Computed values

| crystal | case | method | remark | initial-state ΔBE(O 1s) vs. the O mean in the defect-free film [eV] | initial-state O 1s core-level shift (CLS) from the same atom's binding energy in the pristine structure [eV] |
|---|---|---|---|---|---|
| amorphous GaZnO_x (Ga/Zn = 2/1) | O atom (bonded to 2 Ga and 1 Zn; 3.02 Å from the defect) at an O vacancy with two H 3.4 and 5.8 Å away (charge +2; as one H on metal and a hydroxyl; the missing O was bonded to 2 Ga and 1 Zn; the metals nearest to the vacant site are Ga at 1.7 Å, Ga at 2.0 Å, Zn at 2.2 Å, Ga at 3.3 Å and Zn at 3.4 Å) | r2SCAN | not checked against measurements; a learned potential made the glass; includes a lasting rearrangement of the glass; without the cell's charged background, about 0.2 eV higher per unit of positive charge; with the core hole its sign may differ | 0.06 | 0.33 |
| amorphous 2:1:1 indium-gallium-zinc oxide | O atom (bonded to 2 Ga and 2 Zn; 3.57 Å from the defect) at an O vacancy (charge +2; the missing O was bonded to 2 Ga and 1 Zn; nearest metals Ga at 1.8 Å, Zn at 1.9 Å, Ga at 2.7 Å, Ga at 2.7 Å and Ga at 3.4 Å) | r2SCAN | not checked against measurements; a learned potential made the glass; without the cell's charged background, about 0.2 eV higher per unit of positive charge; with the core hole its sign may differ | 0.17 | -0.32 |
| amorphous InZnO_x (In/Zn = 5/1) | O atom (bonded to 4 In; 3.28 Å from the defect) at an O vacancy holding one H (charge +1; as H on metal; the missing O was bonded to 1 In and 2 Zn; nearest metals Zn at 1.8 Å, Zn at 1.9 Å, In at 2.0 Å, In at 3.2 Å and In at 3.7 Å) | r2SCAN | not checked against measurements; a learned potential made the glass; without the cell's charged background, about 0.2 eV higher per unit of positive charge; with the core hole its sign may differ | 0.12 | 0.15 |
| amorphous 2:1:3 indium-gallium-zinc oxide | O atom (bonded to 1 In, 1 Ga and 1 Zn; 2.84 Å from the defect) at interstitial H (charge -1; as a hydroxyl; nearest metals Zn at 2.4 Å, Ga at 2.4 Å, Zn at 2.4 Å, Zn at 2.7 Å and Ga at 3.1 Å) | r2SCAN | not checked against measurements; a learned potential made the glass; it may ionize in a larger cell; metals trap two of the electrons, and in HSE06 such forms are almost never as stable as charge +1; without the cell's charged background, about 0.2 eV higher per unit of positive charge; with the core hole its sign may differ | -0.08 | -0.17 |
| amorphous 2:3:1 indium-gallium-zinc oxide | O atom (bonded to 1 In and 2 Ga; 3.00 Å from the defect) at an O vacancy holding one H (charge +1; as H on metal; the missing O was bonded to 1 In, 1 Ga and 1 Zn; nearest metals In at 1.7 Å, Zn at 2.1 Å, Ga at 2.4 Å, In at 3.2 Å and In at 3.4 Å) | r2SCAN | not checked against measurements; a learned potential made the glass; includes a lasting rearrangement of the glass; without the cell's charged background, about 0.2 eV higher per unit of positive charge; with the core hole its sign may differ | 0.08 | -0.10 |
| amorphous In-Zn oxide (In:Zn = 1:5) | O atom (neighbours Zn at 1.93 Å (which has 3 O), Zn at 1.94 Å (4 O), Zn at 2.01 Å (4 O), Zn at 2.13 Å (4 O); 1.95 Å from the defect) at an O vacancy (charge +2; the missing O was bonded to 4 Zn; nearest metals Zn at 2.1 Å, Zn at 2.4 Å, Zn at 2.5 Å, Zn at 3.1 Å and Zn at 3.2 Å) | r2SCAN | not checked against measurements; a learned potential made the glass; includes a lasting rearrangement of the glass; without the cell's charged background, about 0.2 eV higher per unit of positive charge; with the core hole its sign may differ | 0.90 | 0.82 |
| amorphous In-Zn oxide (In:Zn = 1:3) | O atom (bonded to 3 In and 1 Zn; 3.31 Å from the defect) at an O vacancy with one H 2.5 Å away (charge -1; as H on metal; the missing O was bonded to 1 In and 3 Zn; the metals nearest to the vacant site are Zn at 1.5 Å, Zn at 1.7 Å, In at 2.1 Å, Zn at 2.1 Å and Zn at 3.1 Å) | r2SCAN | not checked against measurements; a learned potential made the glass; it may ionize in a larger cell; metals trap two of the electrons, and in HSE06 such forms are almost never as stable as charge +1; without the cell's charged background, about 0.2 eV higher per unit of positive charge; with the core hole its sign may differ | 0.12 | -0.02 |
| amorphous 3:1:1 indium-gallium-zinc oxide | O atom (bonded to 2 In and 1 Ga; 3.30 Å from the defect) at an O vacancy (charge +2; the missing O was bonded to 3 In and 1 Zn; nearest metals In at 2.2 Å, In at 2.4 Å, Zn at 2.7 Å, In at 2.7 Å and Zn at 2.9 Å) | r2SCAN | not checked against measurements; a learned potential made the glass; without the cell's charged background, about 0.2 eV higher per unit of positive charge; with the core hole its sign may differ | -0.05 | -0.03 |
| amorphous 2:1:2 indium-gallium-zinc oxide | O atom (bonded to 1 Ga and 2 Zn; 3.44 Å from the defect) at an O vacancy (charge 0; the missing O was bonded to 2 In and 1 Zn; nearest metals In at 1.7 Å, In at 1.9 Å, Zn at 2.0 Å, Zn at 2.9 Å and Ga at 3.6 Å) | r2SCAN | not checked against measurements; a learned potential made the glass; with the core hole its sign may differ | 0.06 | 0.02 |
| amorphous Ga-Zn oxide (Ga:Zn = 1:5) | O atom (bonded to 4 Zn; 3.41 Å from the defect) at an O vacancy holding one H (charge +1; as H on metal; the missing O was bonded to 1 Ga and 3 Zn; nearest metals Zn at 1.7 Å, Zn at 2.1 Å, Zn at 2.2 Å, Ga at 3.0 Å and Zn at 3.4 Å) | r2SCAN | not checked against measurements; a learned potential made the glass; without the cell's charged background, about 0.2 eV higher per unit of positive charge; with the core hole its sign may differ | 0.24 | 0.17 |
| amorphous In-Ga oxide (In:Ga = 1:5) | O atom (bonded to 3 Ga; 3.01 Å from the defect) at an O vacancy (charge 0; the missing O was bonded to 3 Ga; nearest metals Ga at 1.7 Å, Ga at 2.2 Å, Ga at 2.2 Å, Ga at 3.4 Å and Ga at 3.5 Å) | r2SCAN | not checked against measurements; a learned potential made the glass; includes a lasting rearrangement of the glass; with the core hole its sign may differ | -0.73 | 0.02 |
| amorphous 3:2:1 indium-gallium-zinc oxide | O atom (bonded to 2 Ga and 1 Zn; 2.64 Å from the defect) at an O vacancy holding one H (charge +1; as H on metal; the missing O was bonded to 1 Ga and 3 Zn; nearest metals Ga at 1.8 Å, Zn at 2.1 Å, Zn at 2.4 Å, Zn at 2.5 Å and In at 3.2 Å) | r2SCAN | not checked against measurements; a learned potential made the glass; without the cell's charged background, about 0.2 eV higher per unit of positive charge; with the core hole its sign may differ | 0.50 | 0.21 |
| amorphous InZnO_x (In/Zn = 2/1) | O atom (bonded to 2 In and 2 Zn; 3.95 Å from the defect) at an O vacancy (charge 0; the missing O was bonded to 3 In and 1 Zn; nearest metals In at 1.2 Å, In at 2.2 Å, In at 2.4 Å, Zn at 2.6 Å and In at 3.6 Å) | r2SCAN | not checked against measurements; a learned potential made the glass; it may ionize in a larger cell; with the core hole its sign may differ | -0.07 | 0.02 |
| amorphous Ga2O3 (a-Ga2O3) | O atom (bonded to 3 Ga; 3.20 Å from the defect) at an O vacancy holding two H (charge 0; as two H on metals; the missing O was bonded to 3 Ga; nearest metals Ga at 1.7 Å, Ga at 2.1 Å, Ga at 2.9 Å, Ga at 3.2 Å and Ga at 3.5 Å) | r2SCAN | not checked against measurements; a learned potential made the glass; with the core hole its sign may differ | 0.24 | 0.23 |
| amorphous 1:3:2 indium-gallium-zinc oxide | O atom (bonded to 2 Ga and 1 Zn; 3.50 Å from the defect) at interstitial H (charge -1; as H on metal; nearest metals In at 1.8 Å, In at 2.3 Å, Ga at 2.4 Å, Ga at 2.7 Å and Ga at 3.1 Å) | r2SCAN | not checked against measurements; a learned potential made the glass; usually not the lowest form at this charge; includes a lasting rearrangement of the glass; without the cell's charged background, about 0.2 eV higher per unit of positive charge; with the core hole its sign may differ | -0.10 | 0.05 |
| amorphous InGaO_x (In/Ga = 1/1) | O atom (bonded to 3 In and 1 Ga; 2.85 Å from the defect) at an O vacancy holding two H (charge 0; as two H on metals; the missing O was bonded to 3 Ga; nearest metals Ga at 1.6 Å, Ga at 2.1 Å, Ga at 2.4 Å, In at 3.3 Å and Ga at 3.4 Å) | r2SCAN | not checked against measurements; a learned potential made the glass; includes a lasting rearrangement of the glass; with the core hole its sign may differ | 0.34 | -0.29 |
| amorphous InGaO_x (In/Ga = 1/2) | O atom (bonded to 1 In and 2 Ga; 3.34 Å from the defect) at an O vacancy (charge 0; the missing O was bonded to 3 Ga; nearest metals Ga at 1.5 Å, Ga at 1.6 Å, Ga at 2.6 Å, In at 3.1 Å and Ga at 3.4 Å) | r2SCAN | not checked against measurements; a learned potential made the glass; with the core hole its sign may differ | 0.27 | -0.15 |
| amorphous 1:4:1 indium-gallium-zinc oxide | O atom (bonded to 3 Ga; 2.82 Å from the defect) at an O vacancy (charge +2; the missing O was bonded to 1 In and 3 Ga; nearest metals Ga at 2.1 Å, Ga at 2.2 Å, Ga at 2.3 Å, In at 2.5 Å and Ga at 3.1 Å) | r2SCAN | not checked against measurements; a learned potential made the glass; includes a lasting rearrangement of the glass; without the cell's charged background, about 0.2 eV higher per unit of positive charge; with the core hole its sign may differ | 0.46 | 0.12 |
| amorphous InGaZnO4 (a-InGaZnO4) | O atom (bonded to 2 In and 1 Ga; 3.55 Å from the defect) at interstitial H (charge +1; as a hydroxyl; nearest metals Ga at 2.3 Å, In at 2.5 Å, Zn at 2.5 Å, In at 2.8 Å and In at 3.4 Å) | r2SCAN | not checked against measurements; a learned potential made the glass; includes a lasting rearrangement of the glass; without the cell's charged background, about 0.2 eV higher per unit of positive charge; with the core hole its sign may differ | -0.12 | -0.29 |
| amorphous InGaO_x (In/Ga = 2/1) | O atom (bonded to 3 In; 2.72 Å from the defect) at interstitial H (charge +1; as a hydroxyl; nearest metals Ga at 2.4 Å, In at 2.6 Å, Ga at 2.7 Å, In at 2.7 Å and Ga at 2.8 Å) | r2SCAN | not checked against measurements; a learned potential made the glass; without the cell's charged background, about 0.2 eV higher per unit of positive charge; with the core hole its sign may differ | 0.06 | 0.17 |
| amorphous GaZnO_x (Ga/Zn = 5/1) | O atom (neighbours Ga at 1.81 Å (which has 4 O), Ga at 1.89 Å (5 O), Ga at 2.03 Å (5 O); 2.26 Å from the defect) at an O vacancy (charge +2; the missing O was bonded to 3 Ga; nearest metals Ga at 2.2 Å, Ga at 2.5 Å, Ga at 2.6 Å, Ga at 3.1 Å and Zn at 3.1 Å) | r2SCAN | not checked against measurements; a learned potential made the glass; without the cell's charged background, about 0.2 eV higher per unit of positive charge; with the core hole its sign may differ | 0.46 | 0.76 |
| amorphous 5:1:6 indium-gallium-zinc oxide | O atom (neighbours Zn at 1.99 Å (which has 4 O), Zn at 1.99 Å (3 O), Zn at 2.01 Å (4 O), In at 2.29 Å (6 O); 2.37 Å from the defect) at an O vacancy holding two H (charge 0; as two H on metals; the missing O was bonded to 4 Zn; nearest metals Zn at 1.9 Å, Zn at 1.9 Å, Zn at 1.9 Å, Zn at 2.2 Å and Ga at 3.5 Å) | r2SCAN | not checked against measurements; a learned potential made the glass; with the core hole its sign may differ | 0.47 | 0.60 |
| amorphous 10:1:1 indium-gallium-zinc oxide | O atom (bonded to 3 In; 2.97 Å from the defect) at two interstitial H from a split H2 (charge 0; as one H on metal and a hydroxyl; the metals nearest to either H are In at 1.9 Å, In at 2.0 Å, In at 2.5 Å, In at 2.6 Å and In at 2.7 Å) | r2SCAN | not checked against measurements; a learned potential made the glass; with the core hole its sign may differ | -0.26 | 0.04 |
| amorphous 1:2:1 indium-gallium-zinc oxide | O atom (bonded to 3 Ga; 2.92 Å from the defect) at an O vacancy with one H 3.3 Å away (charge -1; as H on metal; the missing O was bonded to 2 Ga and 1 Zn; the metals nearest to the vacant site are In at 1.5 Å, Ga at 1.8 Å, Zn at 2.1 Å, In at 3.2 Å and Ga at 3.3 Å) | r2SCAN | not checked against measurements; a learned potential made the glass; metals trap two of the electrons, and in HSE06 such forms are almost never as stable as charge +1; without the cell's charged background, about 0.2 eV higher per unit of positive charge; with the core hole its sign may differ | -0.15 | -0.16 |
| amorphous InZnO_x (In/Zn = 1/2) | O atom (bonded to 1 In and 3 Zn; 2.55 Å from the defect) at interstitial H (charge -1; as H on metal; nearest metals Zn at 1.6 Å, In at 1.8 Å, Zn at 2.3 Å, Zn at 3.3 Å and In at 3.4 Å) | r2SCAN | not checked against measurements; a learned potential made the glass; usually not the lowest form at this charge; without the cell's charged background, about 0.2 eV higher per unit of positive charge; with the core hole its sign may differ | 0.01 | 0.08 |
| amorphous In-Ga-Zn oxide (In:Ga:Zn = 4:1:1) | O atom (bonded to 3 In; 3.67 Å from the defect) at interstitial H (charge -1; as a hydroxyl; nearest metals In at 2.6 Å, In at 2.7 Å, In at 2.7 Å, In at 2.7 Å and In at 2.7 Å) | r2SCAN | not checked against measurements; a learned potential made the glass; the structure isn't a minimum in HSE06; it may ionize in a larger cell; metals trap two of the electrons, and in HSE06 such forms are almost never as stable as charge +1; without the cell's charged background, about 0.2 eV higher per unit of positive charge; with the core hole its sign may differ | -0.18 | 0.17 |
| amorphous 1:1:4 indium-gallium-zinc oxide | O atom (bonded to 4 Zn; 3.26 Å from the defect) at an O vacancy with one H 2.9 Å away (charge -1; as H on metal; the missing O was bonded to 4 Zn; the metals nearest to the vacant site are Zn at 1.1 Å, Zn at 1.6 Å, Zn at 2.2 Å, Zn at 3.2 Å and Zn at 3.3 Å) | r2SCAN | not checked against measurements; a learned potential made the glass; metals trap two of the electrons, and in HSE06 such forms are almost never as stable as charge +1; includes a lasting rearrangement of the glass; without the cell's charged background, about 0.2 eV higher per unit of positive charge; with the core hole its sign may differ | 0.26 | -0.02 |